Q: What does scalar-relativistic Hartree-Fock give for a neutral Na atom interacting with a neutral Re atom in vacuum (pair energy minus the sum of the isolated-atom energies, lowest state found) (remark: not checked against measurements; lacks spin-orbit coupling, which matters here)?
A: The interatomic potential energy U(r) at r = 2.6 Å is 0.710 eV.

Q: What does scalar-relativistic r²SCAN give for an isolated pair of neutral Sc and Mn atoms (lowest electronic state found, relative to the separate atoms) (remark: not checked against measurements)?
A: The interatomic potential energy U(r) at r = 1.1 Å is 32.51 eV, the interatomic potential energy U(r) at r = 1.2 Å is 18.55 eV, the interatomic potential energy U(r) at r = 1.3 Å is 10.14 eV, the interatomic potential energy U(r) at r = 1.4 Å is 4.881 eV, the interatomic potential energy U(r) at r = 1.5 Å is 2.053 eV and the interatomic potential energy U(r) at r = 1.6 Å is 0.700 eV.

Q: What does scalar-relativistic PBE0 give for an isolated pair of neutral Sc and Kr atoms (lowest electronic state found, relative to the separate atoms) (remark: not checked against measurements)?
A: The interatomic potential energy U(r) at r = 3.25 Å is 0.136 eV and the interatomic potential energy U(r) at r = 3.5 Å is 0.074 eV.

Task: estimate the scalar-relativistic ωB97M-V result for a neutral V atom interacting with a neutral In atom in vacuum (pair energy minus the sum of the isolated-atom energies, lowest state found) (remark: not checked against measurements).
Answer: interatomic potential energy U(r) at r = 2 Å 2.022 eV, interatomic potential energy U(r) at r = 2.2 Å 0.241 eV and interatomic potential energy U(r) at r = 2.4 Å -0.731 eV

Q: What does scalar-relativistic CCSD(T) give for an isolated pair of neutral Be and Rb atoms (lowest electronic state found, relative to the separate atoms) (remark: not checked against measurements)?
A: The interatomic potential energy U(r) at r = 1.4 Å is 11.25 eV, the interatomic potential energy U(r) at r = 1.5 Å is 8.527 eV, the interatomic potential energy U(r) at r = 1.6 Å is 6.654 eV, the interatomic potential energy U(r) at r = 1.8 Å is 4.290 eV, the interatomic potential energy U(r) at r = 2 Å is 2.847 eV and the interatomic potential energy U(r) at r = 2.2 Å is 1.853 eV.

Q: What does scalar-relativistic PBE0 give for a neutral Ne atom interacting with a neutral V atom in vacuum (pair energy minus the sum of the isolated-atom energies, lowest state found) (remark: not checked against measurements)?
A: The interatomic potential energy U(r) at r = 2.6 Å is 0.090 eV.

Q: What does scalar-relativistic r²SCAN give for a neutral La atom interacting with a neutral Hg atom in vacuum (pair energy minus the sum of the isolated-atom energies, lowest state found) (remark: not checked against measurements)?
A: The interatomic potential energy U(r) at r = 0.9 Å is 572.2 eV, the interatomic potential energy U(r) at r = 1 Å is 358.3 eV and the interatomic potential energy U(r) at r = 1.1 Å is 227.4 eV.

Q: What does scalar-relativistic Hartree-Fock give for an isolated neutral Rb–Rb atom pair (pair energy minus the sum of the isolated-atom energies, lowest state found) (remark: not checked against measurements)?
A: The interatomic potential energy U(r) at r = 0.7 Å is 698.1 eV, the interatomic potential energy U(r) at r = 0.8 Å is 444.0 eV, the interatomic potential energy U(r) at r = 0.9 Å is 298.3 eV, the interatomic potential energy U(r) at r = 1 Å is 206.1 eV, the interatomic potential energy U(r) at r = 1.1 Å is 144.4 eV and the interatomic potential energy U(r) at r = 1.2 Å is 103.9 eV.

Task: estimate the scalar-relativistic PBE0 result for a neutral Al atom interacting with a neutral Ta atom in vacuum (pair energy minus the sum of the isolated-atom energies, lowest state found) (remark: not checked against measurements).
Answer: interatomic potential energy U(r) at r = 0.25 Å 8967.4 eV, interatomic potential energy U(r) at r = 0.3 Å 5684.1 eV, interatomic potential energy U(r) at r = 0.35 Å 3788.5 eV, interatomic potential energy U(r) at r = 0.4 Å 2632.5 eV, interatomic potential energy U(r) at r = 0.45 Å 1880.4 eV and interatomic potential energy U(r) at r = 0.5 Å 1362.6 eV

Task: estimate the scalar-relativistic PBE0 result for a neutral C atom interacting with a neutral Mo atom in vacuum (pair energy minus the sum of the isolated-atom energies, lowest state found) (remark: not checked against measurements).
Answer: interatomic potential energy U(r) at r = 0.4 Å 1001.5 eV, interatomic potential energy U(r) at r = 0.45 Å 723.9 eV, interatomic potential energy U(r) at r = 0.5 Å 536.6 eV, interatomic potential energy U(r) at r = 0.6 Å 308.9 eV, interatomic potential energy U(r) at r = 0.7 Å 179.9 eV and interatomic potential energy U(r) at r = 0.8 Å 104.0 eV

Task: estimate the scalar-relativistic LDA result for a neutral Be atom interacting with a neutral Nb atom in vacuum (pair energy minus the sum of the isolated-atom energies, lowest state found) (remark: not checked against measurements).
Answer: interatomic potential energy U(r) at r = 1.4 Å 4.445 eV, interatomic potential energy U(r) at r = 1.5 Å 2.543 eV, interatomic potential energy U(r) at r = 1.6 Å 1.261 eV, interatomic potential energy U(r) at r = 1.8 Å -0.307 eV, interatomic potential energy U(r) at r = 2 Å -1.332 eV and interatomic potential energy U(r) at r = 2.2 Å -1.623 eV

Q: What does scalar-relativistic CCSD(T) give for a neutral Mo atom interacting with a neutral W atom in vacuum (pair energy minus the sum of the isolated-atom energies, lowest state found) (remark: not checked against measurements; lacks spin-orbit coupling, which matters here)?
A: The interatomic potential energy U(r) at r = 1.6 Å is 2.258 eV and the interatomic potential energy U(r) at r = 1.8 Å is -3.742 eV.

Task: estimate the scalar-relativistic LDA result for a neutral V atom interacting with a neutral Tl atom in vacuum (pair energy minus the sum of the isolated-atom energies, lowest state found) (remark: not checked against measurements).
Answer: interatomic potential energy U(r) at r = 0.7 Å 755.9 eV, interatomic potential energy U(r) at r = 0.8 Å 447.4 eV and interatomic potential energy U(r) at r = 0.9 Å 276.8 eV

Task: estimate the scalar-relativistic r²SCAN result for a neutral Mn atom interacting with a neutral Lu atom in vacuum (pair energy minus the sum of the isolated-atom energies, lowest state found) (remark: not checked against measurements).
Answer: interatomic potential energy U(r) at r = 1.3 Å 24.58 eV, interatomic potential energy U(r) at r = 1.4 Å 14.57 eV, interatomic potential energy U(r) at r = 1.5 Å 8.340 eV, interatomic potential energy U(r) at r = 1.6 Å 4.676 eV, interatomic potential energy U(r) at r = 1.8 Å 1.353 eV and interatomic potential energy U(r) at r = 2 Å -0.083 eV

Q: What does scalar-relativistic Hartree-Fock give for a neutral O atom interacting with a neutral Pd atom in vacuum (pair energy minus the sum of the isolated-atom energies, lowest state found) (remark: not checked against measurements)?
A: The interatomic potential energy U(r) at r = 1.1 Å is 27.37 eV, the interatomic potential energy U(r) at r = 1.2 Å is 16.26 eV, the interatomic potential energy U(r) at r = 1.3 Å is 9.332 eV, the interatomic potential energy U(r) at r = 1.4 Å is 5.203 eV, the interatomic potential energy U(r) at r = 1.5 Å is 2.751 eV and the interatomic potential energy U(r) at r = 1.6 Å is 1.164 eV.

Q: What does scalar-relativistic Hartree-Fock give for a neutral B atom interacting with a neutral Ga atom in vacuum (pair energy minus the sum of the isolated-atom energies, lowest state found) (remark: not checked against measurements)?
A: The interatomic potential energy U(r) at r = 0.1 Å is 10849.9 eV, the interatomic potential energy U(r) at r = 0.125 Å is 7530.3 eV, the interatomic potential energy U(r) at r = 0.15 Å is 5450.5 eV, the interatomic potential energy U(r) at r = 0.2 Å is 3091.3 eV, the interatomic potential energy U(r) at r = 0.25 Å is 1906.9 eV and the interatomic potential energy U(r) at r = 0.3 Å is 1263.9 eV.